r2SCAN predicts that Si at the Σ3 (112)[1-10] symmetric tilt grain boundary in fcc Ir (most stable site, one solute atom per 0.72 nm²) has a shortest Si-Ir distance from the solute of 2.54 Å, a Bader charge of the Si solute of 1.06 e and a Voronoi volume of the Si solute of 13.8 Å³.